CaYTeSe in No. 160 | r²SCAN-L (remark: doubtful: it includes the strain energy of another functional's geometry) | formation energy -1.82 eV per atom